Computed values

| Compound | Space group | System | Theory | Remark | γ_surf [J m-2] | measured |
|---|---|---|---|---|---|---|
| Pt2Mo-type VNi2 | No. 71 | (001) surface, 7.5 Å thick film | r2SCAN | doubtful: it includes the strain energy of another functional's geometry | 2.99 | - |
| Ag3In2BiO6 | C2/m | (010) surface, 10.2 Å film | r2SCAN | doubtful: it includes the strain energy of another functional's geometry | 0.90 | - |
| alpha-cristobalite GeO2 | - | (001) surface, 5.5 Å thick film | PW91 | doubtful: it includes the strain energy of another functional's geometry | 1.41 | - |
| Cd3SSeTe | No. 44 | (010) surface, 6.6 Å thick film | PET-MAD-S 1.6 (machine-learned potential) | - | 0.38 | - |
| InScSe3 | No. 194 | (11-20) surface, 4.3 Å thick film | PBE | doubtful: it includes the strain energy of another functional's geometry | 0.16 | - |
| 4H-Ag | No. 194 | (0001) surface, 16.5 Å thick film | LDA (VWN) | doubtful: it includes the strain energy of another functional's geometry | 1.15 | Ag (Fm-3m): mean surface energy = 1.14 J/m² (crystal-vapour) |
| ordered Mg0.5Zn0.5O | No. 12 | (010) surface, 6.0 Å thick film | rigid-ion Morse (force field) | - | 1.96 | - |
| Si2CGe | No. 160 | (11-20) surface, 3.6 Å thick film | PBE | - | 0.77 | - |
| GeSiN2O | No. 4 | (100) surface, 14.4 Å thick film | PBEsol | - | 1.72 | - |
| WNbO4 | No. 65 | (010) surface, 10.6 Å thick film | PBEsol | - | 1.34 | - |
| hexagonal Na3P | - | (0001) surface, 4.4 Å thick film | PBE | - | 0.33 | - |
| ZrNb2 | No. 69 | (010) surface, 19.7 Å thick film | PET-OMAD-S (machine-learned potential) | - | 1.71 | - |